zinc-blende GaAs (F-43m), C on As's site next to S on As's site, charge 0, Cs symmetry by RPBE at r2SCAN's lattice → average C–Ga bond length (4 bonds of the defect C, 64-site supercell, single k-point) 2.048 Å, average S–Ga bond length (3 bonds of the defect S, 64-site supercell, single k-point) 2.463 Å